DFT results

Within HSE, Fr2Li3I2Br3 (C2/m, no. 12) is found to have a calculated band gap of 4.99 eV. Hg4MgS4Te (Imm2, no. 44) was studied in BEEF-vdW, where its volume equals 28.7 Å³ per atom. Within HSE06+BSE, Ba4H4At3I (I4mm, no. 107) is found to have a refractive index at 589 nm with excitons of 2.368. ordered Mg0.5Hg0.5Se (R-3m, no. 166) was studied in GGA-PBEsol, where its formation energy equals -0.63 eV per atom. YZrPd2Sb2 (P-3m1, no. 164) was studied in MACE-MPA-0 (machine-learned potential), where its elastic constant C44 equals 39.18 GPa, its Poisson's ratio (Hill average) equals 0.339, its longitudinal speed of sound in a polycrystal equals 4.226 km/s, its transverse speed of sound in a polycrystal equals 2.086 km/s and its elastic Debye temperature equals 250.8 K. Within r²SCAN, ScPt7 (Fm-3m, no. 225) is found to have a calculated band gap of 0.00 eV. Within r²SCAN, BeZn2S3 (Imm2, no. 44) (remark: doubtful) is found to have an electron effective mass of 0.25 electron masses. ZrAu (P4/mmm) was studied in LDA (VWN), where its density of states within about 0.2 eV of the Fermi level equals 1.111 states/eV per atom and its mean Fermi velocity equals 5.115 10⁵ m/s.